DFT results

Crystal	Symmetry	Case	Functional	Remark	Surface energy [J m⁻²]
Pd5Te2	C2/m	(001) surface, 11.8 Å film	PBEsol	doubtful: a label or description may not fit the structure that was computed	0.85
Rh4InSn6(100) slab	I-42m, #121	d_slab = 10.3 Å	HSE06	doubtful: it includes the strain energy of another functional's geometry	1.33
Sc6AsS5(010) slab	C2/m, #12	d_slab = 11.0 Å	BEEF-vdW	doubtful: it includes the strain energy of another functional's geometry	1.01
Pd2AsTe(010) slab	P21/c, #14	d_slab = 9.7 Å	AM05	doubtful: it includes the strain energy of another functional's geometry	0.84
Ga3Al2P5	Imm2	(100) surface, 3.9 Å film	LDA	doubtful: it includes the strain energy of another functional's geometry	0.84
NiCuAl2(110) slab	Fm-3m, #225	d_slab = 10.3 Å	PET-OMat-S (machine-learned potential)	-	1.24
Sc3IrGa2Al3(10-10) slab	P-62m, #189	d_slab = 11.5 Å	r2SCAN	-	1.75
CaPtAl(100) slab	Pnma, #62	d_slab = 14.2 Å	HSEsol	doubtful: it includes the strain energy of another functional's geometry	1.33
Sc5Al3(100) slab	I4/mmm, #139	d_slab = 10.9 Å	r2SCAN+rVV10	-	1.46
HfZr3Nb(010) slab	P-1, #2	d_slab = 7.0 Å	HSE06	doubtful: it includes the strain energy of another functional's geometry	1.70
NiCu4Al5(101) slab	P4/mmm, #123	d_slab = 11.6 Å	HSE06	doubtful: it includes the strain energy of another functional's geometry	1.37
SrBe2PAs(100) slab	I4mm, #107	d_slab = 3.7 Å	r2SCAN	doubtful: the cells may differ in a second way, such as a distortion that only some of them made, so their differences needn't come from the stated change	0.60